[r2SCAN+rVV10] B2 ErMg (110)/TiSi2 (001) [Fddd], lattice match 4: ideal work of separation (W_sep) = 2.65 J/m², d_min (film–substrate) = 2.61 angstrom, ΔΦ (ErMg relative to TiSi2) = 0.160 eV
[r2SCAN+rVV10] BiOCl on ZrNI: areal binding energy = 12.8 meV/Å^2, interlayer distance = 3.53 angstrom, interfacial dipole step ΔV = -0.0221 eV
[r2SCAN+rVV10] SrPd2P2 [I4/mmm, no. 139]: net spin moment = 0.00 μB/atom
[r2SCAN+rVV10 with HSE06 band edges] tetragonal CuGaSe2 (110) with an orthorhombic Bi2SiO5 (110) overlayer: valence band offset ΔE_v (positive if lower in CuGaSe2) = -2.84 eV, conduction band offset ΔE_c (positive if lower in CuGaSe2) = -0.471 eV